Compound; Theory; Remark; Energy penalty for substitutional occupancy by Zn relative to its most stable state there [eV]; E(Zn_Mo + V_Mo pair) − E(most stable Zn state there) [eV]; Energy of the Zn interstitial/interstitialcy relative to the lowest-energy Zn configuration there [eV]
Zn diffusion along the Σ5 (210)[001] symmetric tilt grain boundary in bcc Mo; DFT (r2SCAN); this method missed its lab check; 0.00; 0.58; 1.33